Computed values

[Boltzmann transport with scattering in proportion to the density of states (r2SCAN's bands fitted to HSE06's, with spin-orbit coupling)] AgCuHgGeTe4 (space group I-4, No. 82), temperature: 300, bands: hse06: Seebeck coefficient without doping at 300 K, with scattering in proportion to the density of states = -105 μV/K
[Boltzmann transport with scattering in proportion to the density of states (r2SCAN's bands fitted to HSE06's, with spin-orbit coupling)] Ra3PbO (space group P63/mmc), temperature: 300, bands: hse06: Seebeck coefficient without doping at 300 K, with scattering in proportion to the density of states = -162 μV/K
[Boltzmann transport with scattering in proportion to the density of states (r2SCAN's bands fitted to HSE06's, with spin-orbit coupling)] Ba2Sr4Ge3N4 (space group Ccce, No. 68), temperature: 300, bands: hse06: Seebeck coefficient without doping at 300 K, with scattering in proportion to the density of states = 200 μV/K
[Boltzmann transport with scattering in proportion to the density of states (r2SCAN's bands fitted to HSE06's, with spin-orbit coupling)] BiCuTeSe (space group R3m), temperature: 300, bands: hse06: Seebeck coefficient without doping at 300 K, with scattering in proportion to the density of states = -152 μV/K
[scattering in proportion to the density of states in r2SCAN with spin-orbit coupling] HgWS2 (space group P-3m1, No. 164), temperature: 300: Seebeck coefficient without doping at 300 K, with scattering in proportion to the density of states = 201 μV/K
[Boltzmann transport with scattering in proportion to the density of states (r2SCAN's bands fitted to HSE06's, with spin-orbit coupling)] Li2LaScHg2Sb4 (space group P-3m1), temperature: 300, bands: hse06: Seebeck coefficient without doping at 300 K, with scattering in proportion to the density of states = 86 μV/K
[Boltzmann transport with scattering in proportion to the density of states (r2SCAN's bands fitted to HSE06's, with spin-orbit coupling)] HfMoTe2SeS (space group P-3m1, No. 164), temperature: 300, bands: hse06: Seebeck coefficient without doping at 300 K, with scattering in proportion to the density of states = -148 μV/K
[Boltzmann transport with scattering in proportion to the density of states (r2SCAN's bands fitted to HSE06's, with spin-orbit coupling)] HfMoTe2S2 (space group P-3m1, No. 164), temperature: 300, bands: hse06: Seebeck coefficient without doping at 300 K, with scattering in proportion to the density of states = -62 μV/K